ωB97M-V//ωB97X-D3(BJ) predicts that the gas-phase dissociative ionization e⁻ + GeCl3(hfac) → GeCl2(hfac) + Cl⁺ + 2 e⁻ (hfac: hexafluoroacetylacetonato) (remark: not checked against measurements) has a thermochemical onset at 0 K of 15.96 eV.
HSE06-D3(BJ)//r2SCAN+rVV10 with a ωB97M-V cluster correction gives the etch step (*C)3Si• + CCl4(g) → (*C)3SiCl + CCl3(g) (the dangling bond taking Cl from CCl4) on 4H-SiC(0001) with a single hydrogen atom chemisorbed on each first-layer Si atom (in-plane cell area of 0.98 nm²) (remark: r2SCAN+rVV10 missed its lab check on barriers; no saddle was found; on the hexagonally stacked one of this polytype's two terraces; semilocal DFT tends to lower or remove radicals' barriers) a maximum energy increase from any state to any later state along the reaction path, counting desorption of 0.35 eV.
rev-vdW-DF2 with spin-orbit coupling predicts that a 6-layer WS2 film with layer sequence AbA CaC AbA BcB CaC AbA (stacking order: bottom → top, anions: uppercase) (remark: not checked against measurements) has a layer 5 character of the conduction-band minimum (bottom layer = 1) of 2 % and a layer 6 character of the conduction-band minimum (bottom layer = 1) of 0.00 %.
r2SCAN gives a Ga atom (bonded to 4 O; 3.14 Å from the defect) at interstitial H (charge -1; as H on metal; nearest metals Ga at 1.5 Å, Zn at 2.1 Å, Ga at 2.7 Å, Zn at 2.9 Å and Ga at 3.1 Å) in amorphous gallium-zinc oxide (1:1 Ga:Zn) (remark: not checked against measurements; a learned potential made the glass; usually not the lowest form at this charge; includes a lasting rearrangement of the glass; without the cell's charged background, about 0.2 eV higher per unit of positive charge; with the core hole its sign may differ) a Ga 1s binding energy shift in the initial-state approximation, relative to the Ga mean in the pristine film of -0.17 eV and a ΔEB(Ga 1s, initial state) with respect to the same site in the defect-free cell of -0.20 eV.
rev-vdW-DF2 predicts that the reaction Rh(hfac)(CO)2* → Rh(CO)2* + hfac* on Rh(211) precovered with 11.2 B per nm² (1.78 nm² cell, hfac: hexafluoroacetylacetonate) (remark: the surface itself rearranges; DFT didn't follow the whole path) has a Rh-O bond length in the transition state (breaking bond) of 3.37 Å, a ν‡ (magnitude of the imaginary frequency, fixed slab) of 33 cm⁻¹, a net adsorbate charge at the transition state from Bader analysis of -1.15 e and a zero-point energy contribution to the forward activation barrier of -0.02 eV.
RPBE//r2SCAN+rVV10 predicts that the reaction O-H* + SiH3(NiPr2) → O-SiH3* + HNiPr2 (first ligand exchange) on hydroxylated β-Ga2O3(010) with 5.8 terminal OH nm⁻² plus 5.8 bridging OH nm⁻² (simulation cell of area 1.37 nm²) (remark: r2SCAN+rVV10 missed its lab check on barriers; other bonds change too) has a barrier height ΔE‡ referenced to the adsorbed reactant state of 0.50 eV, an energy of the activated complex with the isolated reactants taken as zero of 0.90 eV, a transition-state energy relative to the adsorbed products of 1.03 eV and an overall barrier height including desorption, max(Ej − Ei) over all states i and later states j of 0.90 eV.
HSE06 ΔSCF gives a Ge atom (bonded to 3 Si at 2.38 to 2.48 Å; 0.0 Å from the defect's centre; 0.4 Å into the Si0.75Ge0.25 from the interface) at a Ge dangling bond (backed by three Si) (charge -1; 0.4 Å into the Si0.75Ge0.25 from the interface) in a stack of SiO2/relaxed Si0.75Ge0.25(001) (remark: atoms' shifts narrowly missed their lab check; one small model of the interface; the alloy is an ordered stand-in) a change in the same atom's Ge 2p binding energy on introducing the defect of -1.58 eV.
transition-state theory on r2SCAN+rVV10 predicts that the reaction Ta-N + NH3 → Ta-NH2 + H-N of one molecule with one Ta-N bond in amorphous Ta3N5 (at one 2.04 Å bond picked as typical, with the attacked Ta bonded to 6 N, and the leaving N to 4 Ta at angles of 99°, 112° and 127° to the bond) (remark: not checked against measurements; a learned potential made the glass; other bonds change too; includes the molecule's move from another atom, where it may react more easily; the attacked bond doesn't fully break; no tunnelling or back reaction) has a log10 of the attempt frequency in s⁻¹ at 25 °C, including the zero-point energy factor of 15.6, a log10 of the attempt frequency in s⁻¹ at 400 °C, including the zero-point energy factor of 14.2 and a log10 of the attempt frequency in s⁻¹ at 900 °C, including the zero-point energy factor of 13.9.
HSE06 on r2SCAN geometries predicts that an O atom (bonded to 2 In and 1 Ga; 3.64 Å from the defect) at interstitial H (charge +1; as a hydroxyl; nearest metals In at 2.4 Å, In at 2.6 Å, Ga at 2.8 Å, In at 2.8 Å and In at 3.0 Å) in amorphous In-Ga oxide (In:Ga = 3:1) (remark: such values missed their lab check; a learned potential made the glass; includes a lasting rearrangement of the glass) has a ¹⁷O quadrupole coupling constant (C_Q) of 5.43 MHz.
HSE06 predicts that a substitutional Cu impurity in Ge (at the measured lattice, charge -1, spin 1, about C3v symmetry, nucleus: Cu with 4 Ge at 2.31 to 2.35 Å, part of the defect and with the most spin) (remark: not checked against measurements; the ground state is unsure; probably depends on the cell's size; sensitive to the k-mesh; rough, as it's sensitive to the k-mesh) has a copper-63 quadrupolar coupling constant of 33.1 MHz and a quadrupolar asymmetry parameter ηQ of 0.00.
ωB97M(2) with measured sublimation enthalpies and rev-vdW-DF2's formation energy of the solid predicts that the reaction 5 Al(CH3CH(CH2)CH3)3(g) + TiI4(g) → TiAl(s) + 4 Al(CH3CH(CH2)CH3)2I(g) + 7 CH3C(CH2)CH3(g) + 7/2 H2(g) (remark: the same calculation in ωB97M-V missed its lab check) has a change in enthalpy on reaction, ΔH, at 298 K of 3.51 eV.
ωB97M-V/SMD//B3LYP-D4 predicts that the aqueous cleavage of the Si-O bond of Si(OH)2F-OSi(OH)3 (a cluster model of SiO2) by HF2⁻ (6 further explicit waters, etchant at 1 mol/L, associative path) (remark: this method missed its lab check) has a Gibbs energy change ΔG for forming the prereaction complex from the separated reactants at 25 °C of -2.4 kJ mol⁻¹, a ΔG‡(TS1) vs. separated reactants (Si–F formation + H transfer, 25 °C) of 32.3 kJ mol⁻¹, a ΔG(INT) vs. separated reactants (adduct, 25 °C) of -1.4 kJ mol⁻¹, a free-energy change from the separated reactants to the second transition state (Si–O bond scission accompanied by hydrogen transfer) at 25 °C of 30.8 kJ mol⁻¹ and a Gibbs free energy of the product complex relative to the separated reactants at 25 °C of -18.9 kJ mol⁻¹.